First-principles data

GGA-PBE predicts that the (100) facet of Te₈S [C2, #5] (slab thickness = 7.4 Å) has a CBM depth below vacuum of 3.87 eV.
WC gives the (100) facet of beta-BiF₃ (slab thickness = 9.8 Å) a CBM depth below vacuum of 3.06 eV.
GGA-PBEsol gives Ge substituting for N (site 2 of 5) in Ga6N5P [P3m1] (1 in 15) an energy of substitution of 3.65 eV.
GGA-PBEsol gives Bi₂Se [P3̄m1, #164] a length of lattice vector a of 4.167 angstrom, a c-axis length of 23.98 angstrom, a density of 9.154 g/cc, a mean nearest-neighbour (NN) spacing of 3.009 angstrom and a min. internuclear distance of 2.931 angstrom.